{"formula": "Li2ZrMoO6", "sg": "R3", "xc": "MACE-MPA-0 (machine-learned potential)", "elastic stiffness c44 [GPa]": 55.37, "Poisson's ratio (Voigt–Reuss–Hill average)": 0.258, "longitudinal sound velocity vl (polycrystalline) [km/s]": 6.312, "polycrystalline transverse sound velocity [km/s]": 3.606, "θD^el [K]": 532.3}